Calculated properties

N₂H₄* → NH₂NH* + H* on Mo(321) precovered with 6.3 I/nm² (1.11 nm² cell) was studied in rev-vdW-DF2 (remark: this method missed its lab check on clean surfaces' barriers; the barrier may be too high, as the path starts above the reactants' lowest state), where its activation barrier from the adsorbed reactant equals 0.62 eV, its reverse activation barrier from the separately adsorbed products equals 1.40 eV and its energy of the transition state less that on the clean surface, both relative to the gas equals 0.50 eV. Within rev-vdW-DF2, the reaction Ru(acac)2(CO)2* → Ru(acac)2(CO)* + CO* on Ru(10-15) precovered with 1.2 acac per nm² (1.69 nm² cell, acac: acetylacetonate) (remark: this method missed its lab check on clean surfaces' barriers) is found to have an activation barrier from the adsorbed reactant of 0.51 eV. Within RPBE//rev-vdW-DF2, the loss of one O atom from adsorbed CCCHC(O)CO to the Rh(100) surface, leaving CCCHC(C)O* and O* is found to have an activation barrier from the adsorbed reactant of 1.17 eV.